Formula & Space group & Case & Method & Remark & Result \\
\hline
bare α-Al2O3(0001) & - & C atom (bonded to 2 H, C and S) of intact adsorbed EtSH, coverage 0.73 per nm² & HSE06 ΔSCF on r2SCAN+rVV10 geometries & not checked against measurements & core-level C 1s binding-energy shift (relative to C bonded to 2 H, C and S in gaseous EtSH) -0.21 eV \\
O adatom on bcc W(110), one per surface cell & - & surface unit cell of area 114 Å² & PBEsol + Boltzmann transport & the same calculation in r2SCAN missed its lab check & diffuseness 1 - p of electron scattering (share of drift momentum lost, 0 if specular) 0.254; added resistivity times thickness per surface of a thick film (averaged over current directions) 3.41 μΩ cm nm; added resistivity times thickness per surface of a thick film (current along [001]) 3.76 μΩ cm nm; added resistivity times thickness per surface of a thick film (current along [1-10]) 3.07 μΩ cm nm; diffuse-scattering cross-section per defect 22.1 Å²; rise in resistivity times thickness over the clean surface's, scaled to one defect per nm² 2.97 μΩ cm nm \\
ZnO (P63mc) with In on 1.39% of the Zn sites (5.9×10²⁰ cm⁻³) & - & periodic array of neutral dopants, at the undoped r2SCAN lattice, no spin-orbit coupling & DFT (r2SCAN) & not checked against measurements & calculated band gap of the undoped host 1.232 eV \\
dissociation of InOCl⁻ into InO and Cl⁻ in the gas phase & - & - & ωB97M-V//ωB97X-D3(BJ) & not checked against measurements & dissociation energy at 0 K 1.63 eV \\
Ge in place of one Si atom 3.3 Å below the Ni/Si-terminated NiSi(010) surface & - & axes b < a < c & rev-vdW-DF2 & this method missed its lab check on pure metals & substitution energy (Ge taken from solid Ge, Si returned to solid Si) 0.46 eV; segregation energy (from the like site 5.0 Å deep, negative if this site is favored) -0.02 eV \\
Mo & Im-3m & Pt_Mo at the 1/2⟨111⟩ edge dislocation, 1/2⟨111⟩(110) slip system, dislocation line along ⟨112⟩, one defect every 7.7 Å along the dislocation & RPBE on PBEsol geometries & the same calculation in r2SCAN missed its lab check in other metals & binding energy to the dislocation (positive if they attract) 1.00 eV \\
vapor-phase conversion of GeCl4 and SiH2I2 into GeCl3I and SiH2ClI by exchange of ligands & - & - & CCSD(T)//ωB97X-D3(BJ) & not checked against measurements; its basis overbinds saddles with such heavy atoms, so the barrier is probably too low & activation enthalpy at 298 K (from separated reactants, singlet path) 151.9 kJ/mol \\
non-crystalline Ga-Zn oxide of metal composition Ga:Zn = 2:1 & - & O atom (bonded to 2 Ga and 1 Zn; 2.50 Å from the defect) at an O vacancy holding one H (charge +1; as H on metal; the missing O was bonded to 3 Ga; nearest metals Ga at 1.8 Å, Ga at 2.0 Å, Ga at 2.3 Å, Zn at 3.2 Å and Ga at 3.3 Å) & DFT (r2SCAN) & not checked against measurements; a learned potential made the glass; without the cell's charged background, about 0.2 eV higher per unit of positive charge; with the core hole its sign may differ & initial-state O 1s binding-energy shift (relative to its element's mean in the defect-free film) 0.04 eV; initial-state O 1s binding-energy shift (relative to the same atom without the defect) -0.04 eV \\
tetragonal (P42/nmc) HfO2 with Sr on 3.12% of the cation sites and compensating vacancies on 1.56% of the O sites & - & clamped to the polar phase's (111) plane at +1% biaxial strain, in its own lowest orientation, one quasi-random Hf31SrO63 cell & r2SCAN+rVV10 & not checked against measurements; the tetragonal cell is distorted, and is tetragonal only on average & shortest edge of the pseudocubic cell 5.091 Å; middle edge of the pseudocubic cell 5.104 Å; longest edge of the pseudocubic cell 5.166 Å \\
rutile TiO2 with 2 Ga for Ti and 1 O vacancy in 8 formula units & - & lowest arrangement found, (101) film clamped to the lattice of SnO2, space group P1 & r2SCAN+rVV10 & not checked against measurements; for one orientation of the dopants & strain energy relative to the stress-free cell 99.4 meV per formula unit; mean in-plane stress (positive if tensile) 10.6 GPa; strain imposed on the film's plane through the basal lattice constant (positive if tensile) 3.64 %; strain imposed on the film's plane through lattice constant c (positive if tensile) 7.64 % \\
a free-standing (100) film of 4 cation layers cut from polar orthorhombic (Pca21) Hf0.5Zr0.5O2 & - & polar axis c, Hf and Zr in alternate planes, with 2 H2O taken up on each face per 26 Å² cell & r2SCAN+rVV10 & not checked against measurements & polar displacement in the film's middle as a share of the bulk's (along the bulk's direction) 99 %; polar displacement of the cations relative to the anions in the film's middle (in-plane magnitude) 0.287 Å; polar displacement of the cations relative to the anions in the film's middle (toward the positive face) 0.006 Å \\
2H-S2W & P63/mmc & interstitial Ti (Ti_i) & DD-RSH-CAM & a lower state may be missing; a less sure level; a charge may not be stable; this method missed its lab check on levels & zero phonon line (hole capture at charge +1) 1.24 eV; relaxation energy (hole capture at charge +1) 0.05 eV; emission peak if radiative (hole capture at charge +1) 1.19 eV; emission width at 300 K (hole capture at charge +1) 0.12 eV \\
amorphous HfO2 with 6.7 OH/nm² & - & bis(ethylcyclopentadienyl)ruthenium adsorbed on a full inhibitor layer of butanethiol (bound by BuSH + OH* → C4H9S* + H2O; 3.3 per nm²), less one molecule per cell,, 1.19 nm² surface unit cell, gas-phase pressure of 10 Pa & transition-state theory on optB88-vdW//r2SCAN+rVV10 & not checked against measurements; one patch of a glass that a learned potential made; with estimated vibrations & log10 of the equilibrium fractional coverage by the intact molecule, ignoring reactions (250 °C) -2.3 \\
clean, distorted cubic TaN(100) surface & - & surface Ta atom (bonded to 5 N, and to C of the adsorbate; 0.6 Å below the adsorbate-free surface's top heavy atom; one of 2 alike) beside intact adsorbed acetylacetone (enol), surface coverage 0.65 nm⁻² & PBEsol ΔSCF on r2SCAN+rVV10 geometries & its lab check passed, but had no case like this; the thin slab distorts; the surface is metastable, as it has a lower form; the slab is probably too thin, so it may be 0.4 eV off; its calibration, in a metal, may not carry over; at best metastable, as a reacted form is lower & core-level Ta 4f7/2 binding energy (from the Fermi level, calibrated to one measured line) 23.61 eV \\
model SiOCH: methylated a-SiO2, 2.8 Si-CH3 nm⁻², 1.4 OH nm⁻² & - & H2 adsorbed on a full inhibitor layer of (dimethylamino)trimethylsilane (bound by SiMe3(NMe2) + H* → SiC3H9* + C2H7N; 0.7 per nm²), lateral cell area: 1.45 nm² & rev-vdW-DF2//r2SCAN+rVV10 & r2SCAN+rVV10 missed its lab check on layers' densities and losses; one patch of a glass that a learned potential made; the slab may have a lower form & molecular adsorption energy (negative if bound) -0.04 eV \\
gaseous Si(CH3)3(NHSiH2OSiH2OSiH2OSiH2OSi(CH3)3) & - & - & ωB97X-D3(BJ) & - & dipole moment 2.26 D \\
isolated neutral Se–W diatomic system & - & sign convention: + for a positive W end, state: lowest found & scalar-relativistic r2SCAN & - & dipole moment (0.8 Å apart) -2.85 D; dipole moment (0.9 Å apart) -2.38 D; dipole moment (1 Å apart) -1.86 D; dipole moment (1.1 Å apart) -1.41 D; dipole moment (1.2 Å apart) -1.84 D; dipole moment (1.3 Å apart) -0.86 D \\
wurtzite GaN & P63mc & vacancy of Ga next to interstitial F, charge -1, spin 1/2, about C1 symmetry, nucleus: N with 4 Ga at 1.94 to 1.96 Å, 2.92 Å from the atom with the most spin & PBEsol on HSE06 geometries & - & isotropic ¹⁴N hyperfine coupling a 4.13 MHz; axial ¹⁴N hyperfine coupling b (A∥ = a + 2b) 1.95 MHz; quadrupole coupling eQVzz/h of ¹⁴N -0.17 MHz; net spin on the atom (in its Voronoi cell) 0.037 electrons \\
amorphous Ga-Zn oxide (Ga:Zn = 5:1) & - & Zn atom (neighbours O at 1.97, 1.97, 2.01 and 2.13 Å; H at 1.83 Å; nearest metal Ga at 2.85 Å; 1.83 Å from the defect) at interstitial H (charge 0; as H on metal; nearest metals Zn at 1.8 Å, Zn at 2.3 Å, Ga at 2.5 Å, Ga at 2.9 Å and Ga at 3.1 Å) & DFT (r2SCAN) & a learned potential made the glass; the isotropic part lacks core polarization; this form is never the stable one in HSE06 & isotropic ⁶⁷Zn hyperfine coupling -36.2 MHz; principal ⁶⁷Zn hyperfine value (smallest in size) -21.5 MHz; principal ⁶⁷Zn hyperfine value (middle in size) -40.0 MHz; principal ⁶⁷Zn hyperfine value (largest in size) -47.1 MHz \\
rutile-structured SnO2(110) after surface fluorination to 9.3 F/nm² & - & reaction Sn(CH3)3* + F* + Al(CH3)3(g) → Sn(CH3)4* + AlF(CH3)2(g) at a top Sn atom (originally bonded to 5 O and 1 F), lateral cell area of 1.29 nm² & RPBE//r2SCAN+rVV10 & not checked against measurements; a state may be metastable; sensitive to the slab's thickness; the last uptake includes an O atom's return to its site & reaction energy of the ligand's uptake 0.22 eV \\
interstitial oxygen in amorphous indium zinc oxide (In:Zn = 5:1) & - & where at net charge 0 the defect is a peroxide dumbbell, its two O ends bound to In at 2.11/2.17 Å and 2.12/2.16 Å respectively & HISS & a learned potential made the glass; not checked against measurements, and a related check on crystals missed; a single hole may be bound too weakly; one site in one model; includes a lasting rearrangement of the glass; a lower form of another sort isn't counted & effective correlation energy U -1.73 eV \\
C adatom on freestanding monolayer 1T-SnS2 & - & - & hybrid DFT (HSE06) & depends on the cell's size; the same atoms are lower as another defect; such values missed their lab check & transition level above valence band (-1/-2) 3.18 eV; transition level below conduction band (-1/-2) -0.65 eV; transition level relative to the vacuum level (-1/-2) -4.27 eV \\
non-crystalline In-Ga oxide of metal composition In:Ga = 1:5 & - & H atom (of a hydroxyl; nearest O at 0.978 and 1.73 Å; its O has Ga at 1.94 Å (which has 5 O), Ga at 2.16 Å (5 O)) at interstitial H (charge -1; as a hydroxyl; nearest metals Ga at 2.6 Å, Ga at 2.6 Å, Ga at 2.7 Å, Ga at 2.8 Å and Ga at 2.8 Å) & DFT (r2SCAN) & such values missed their lab check, which had only other elements; a learned potential made the glass; metals trap two of the electrons, and in HSE06 such forms are almost never as stable as charge +1; includes a lasting rearrangement of the glass & quadrupole coupling C_Q of ²H 0.245 MHz; field-gradient asymmetry η 0.02 \\
the gas-phase dissociative electron attachment e⁻ + SiMe2(OH)2 → SiMe(OH)2 + CH3⁻ & - & - & ωB97M-V//ωB97X-D3(BJ) & not checked against measurements & thermochemical threshold energy at 0 K 4.07 eV \\